DFT results

Task: estimate the r²SCAN result for a self-trapped hole polaron in barytocalcite barium calcium carbonate.
Answer: energy gain of the trapped state over the delocalized state 0.83 eV, Et − Ev 2.05 eV, strain energy of the distorted lattice 1.22 eV and barrier height for site-to-site hopping 0.22 eV

Q: What does r²SCAN give for electron self-trapping in wolframite-type scandium niobate (space group P2/c)?
A: The energy gain of the trapped state over the delocalized state is 0.40 eV, the energy level below the conduction band minimum is 1.18 eV, the strain energy of the distorted lattice is 0.78 eV and the barrier height for site-to-site hopping is 0.11 eV.

Task: estimate the r²SCAN result for a self-trapped hole polaron in walstromite (BaCa2Si3O9).
Answer: energy gain of the trapped state over the delocalized state 1.13 eV, Et − Ev 2.59 eV and strain energy of the distorted lattice 1.46 eV

Task: estimate the r²SCAN result for a self-trapped hole polaron in antiperovskite Mg3BiN (remark: no self-trapped carrier was found).
Answer: energy gain of the trapped state over the delocalized state 0.00 eV

Q: What does r²SCAN give for a self-trapped hole polaron in dmitryivanovite (monocalcium aluminate)?
A: The energy gain of the trapped state over the delocalized state is 1.37 eV, the Et − Ev is 3.14 eV and the strain energy of the distorted lattice is 1.77 eV.

Task: estimate the r²SCAN result for electron self-trapping in aluminium vanadate (AlVO4) (space group P-1).
Answer: energy gain of the trapped state over the delocalized state 0.90 eV, energy level below the conduction band minimum 1.86 eV, strain energy of the distorted lattice 0.96 eV and barrier height for site-to-site hopping 0.36 eV

Task: estimate the r²SCAN result for a self-trapped hole in La2ZnTiO6 (space group P21/c).
Answer: energy gain of the trapped state over the delocalized state 0.32 eV, Et − Ev 1.04 eV and strain energy of the distorted lattice 0.72 eV

Q: What does r²SCAN give for electron self-trapping in AgCuGa2Se4 (space group I-4) (remark: no self-trapped carrier was found)?
A: The energy gain of the trapped state over the delocalized state is 0.00 eV.

Q: What does r²SCAN give for a self-trapped hole in Sc2W3O12 (space group Pbcn)?
A: The energy gain of the trapped state over the delocalized state is 0.59 eV, the Et − Ev is 1.53 eV, the strain energy of the distorted lattice is 0.94 eV and the barrier height for site-to-site hopping is 0.25 eV.

Q: What does r²SCAN give for a self-trapped electron in Pb3ZrTi2O9 (space group Cm)?
A: The energy gain of the trapped state over the delocalized state is 0.20 eV, the energy level below the conduction band minimum is 0.71 eV and the strain energy of the distorted lattice is 0.51 eV.

Q: What does r²SCAN give for a self-trapped hole polaron in Y3Cu3Sb4 (space group I-43d) (remark: no self-trapped carrier was found)?
A: The energy gain of the trapped state over the delocalized state is 0.00 eV.

Task: estimate the r²SCAN result for electron self-trapping in gittinsite (CaZrSi2O7).
Answer: energy gain of the trapped state over the delocalized state 0.90 eV, energy level below the conduction band minimum 2.06 eV, strain energy of the distorted lattice 1.16 eV and barrier height for site-to-site hopping 0.32 eV

Task: estimate the r²SCAN result for electron self-trapping in Sr2Al6O11 (space group Pnnm) (remark: no self-trapped carrier was found).
Answer: energy gain of the trapped state over the delocalized state 0.00 eV

Task: estimate the r²SCAN result for electron self-trapping in GeSi3O8 (space group P3_221).
Answer: energy gain of the trapped state over the delocalized state 0.86 eV, energy level below the conduction band minimum 3.25 eV, strain energy of the distorted lattice 2.39 eV and barrier height for site-to-site hopping 0.84 eV

Q: What does r2SCAN+rVV10 give for a self-trapped hole in AuAlSe2 (space group Ibam) (remark: no self-trapped carrier was found)?
A: The energy gain of the trapped state over the delocalized state is 0.00 eV.

Q: What does r²SCAN give for electron self-trapping in strontium hexafluorozirconate (SrZrF6) (space group Cmme)?
A: The energy gain of the trapped state over the delocalized state is 1.41 eV, the energy level below the conduction band minimum is 2.98 eV, the strain energy of the distorted lattice is 1.57 eV and the barrier height for site-to-site hopping is 0.42 eV.

Q: What does r2SCAN+rVV10 give for a self-trapped hole polaron in Zn2TeSe (space group P-4m2) (remark: no self-trapped carrier was found)?
A: The energy gain of the trapped state over the delocalized state is 0.00 eV.

Task: estimate the r²SCAN result for a self-trapped electron in tetragonal BaTiO3 (space group P4mm) (remark: By its imaginary polar vibration the perfect crystal would distort at 0 K, and these numbers are for the undistorted form; no self-trapped carrier was found).
Answer: energy gain of the trapped state over the delocalized state 0.00 eV

Task: estimate the r²SCAN result for electron self-trapping in barium orthogermanate (Ba2GeO4) (space group P2_1/c).
Answer: energy gain of the trapped state over the delocalized state 0.62 eV, energy level below the conduction band minimum 2.88 eV, strain energy of the distorted lattice 2.26 eV and barrier height for site-to-site hopping 0.62 eV

Task: estimate the r²SCAN result for electron self-trapping in lithium hexathiohypodiphosphate (Li4P2S6) (space group P-3m1).
Answer: energy gain of the trapped state over the delocalized state 0.68 eV, energy level below the conduction band minimum 1.94 eV, strain energy of the distorted lattice 1.26 eV and barrier height for site-to-site hopping 0.41 eV

Task: estimate the r²SCAN result for a self-trapped hole polaron in hexagonal InGaO3.
Answer: energy gain of the trapped state over the delocalized state 0.58 eV, Et − Ev 1.53 eV, strain energy of the distorted lattice 0.95 eV and barrier height for site-to-site hopping 0.31 eV

Task: estimate the r²SCAN result for a self-trapped hole polaron in rocksaline MgMoN2 (remark: no self-trapped carrier was found).
Answer: energy gain of the trapped state over the delocalized state 0.00 eV

Task: estimate the r2SCAN+rVV10 result for electron self-trapping in rock-salt lead selenide (space group Fm-3m) (remark: no self-trapped carrier was found).
Answer: energy gain of the trapped state over the delocalized state 0.00 eV

Task: estimate the r²SCAN result for electron self-trapping in strontium stannate (SrSnO3) (space group Imma) (remark: The perfect crystal gains by a distortion that a defect or a carrier set off in another calculation, so it is probably unstable at 0 K, and these numbers are for the undistorted form; no self-trapped carrier was found).
Answer: energy gain of the trapped state over the delocalized state 0.00 eV